First-principles data

## InGa₂AlS₆ (space group C2/c)
SCAN+rVV10 results
electron effective mass: 0.19 m_0

## Al3GaO4 (space group C2)
HSE06 results
remark: doubtful
electron effective mass: 0.86 m_0

## B₇N₄P₃ (space group Cm)
r2SCAN+D3(BJ) results
electron effective mass: 0.45 m_0

## Hf₃ZrNi₄Ga₂Bi₂ (space group C2)
r²SCAN results
electron effective mass: 0.56 m_0

## YGaCO (space group C2/m)
r²SCAN results
remark: doubtful
electron effective mass: 0.53 m_0

## Tl₄ZrTe₄ (space group C2/m)
r²SCAN results
remark: doubtful
electron effective mass: 0.49 m_0

## AgCuIn₂Te₄ (space group I4̄2m)
r²SCAN results
remark: doubtful: the gap is so narrow that the bands may be inverted
electron effective mass: 0.03 m_0

## BaMnAs₂O₈ (space group C2/m)
PBEsol results
remark: not the ground state; doubtful
electron effective mass: 1.44 m_0

## La₂FeAlO₆ (space group I4/m)
r²SCAN results
remark: not the ground state; doubtful
electron effective mass: 2.32 m_0

## AgNCO (space group P2₁/m)
r2SCAN+D3(BJ) results
electron effective mass: 1.59 m_0

## cupric sulfate (space group P2₁/m), 2D form, 3-layer slab
HISS results
remark: not the ground state; doubtful
electron effective mass: 3.21 m_0

## HfSn₂SiO₈ (space group Immm)
PBEsol results
electron effective mass: 0.30 m_0

## CoS₂Cl₂ (space group C2/m)
TM results
remark: doubtful
electron effective mass: 0.81 m_0

## CdCa₄O₅ (space group C2/m)
PBEsol results
electron effective mass: 0.41 m_0

## RbMgIrCl₆ (space group P312)
LDA results
electron effective mass: 3.46 m_0

## BaSrZr₂O₆ (space group Imm2)
r2SCAN+rVV10 results
electron effective mass: 0.66 m_0

## InGa₅TeSe₅ (space group Cm)
PBEsol+D3 results
electron effective mass: 0.11 m_0

## Ba₂Ca₂P₂O (space group I4/mmm)
r²SCAN results
electron effective mass: 0.26 m_0

## Ir₂BiSbSe₂ (space group P2₁)
rSCAN results
electron effective mass: 0.28 m_0

## BaBF₅ (space group Pmn2₁)
PBEsol results
electron effective mass: 0.57 m_0

## Be₃HgTe₂S₂ (space group Cmm2)
r²SCAN results
electron effective mass: 0.18 m_0

## bismuth thiobromide (space group P2₁/m), 2D form, 3-layer slab
TASK results
electron effective mass: 0.34 m_0

## In₂AlGaS₄ (space group C2)
PBEsol results
electron effective mass: 0.24 m_0

## cadmium diiodide (space group P3̄m1)
HSE03 results
electron effective mass: 0.60 m_0